First-principles data

Formula, Symmetry, System, Functional, Remark, Result
(001) orthorhombic VCoP surface, Pnma, terminated by V over P, DFT (r2SCAN), -, site-projected magnetic moment of the outermost V atoms 1.88 μ_B
monoclinic ZrO2, P21/c, Al on Zr's site next to Ca on Zr's site, PBE0, the host may rearrange around Al_Zr–Ca_Zr(-1), transition level ε(1−/3−) measured from the VBM 2.29 eV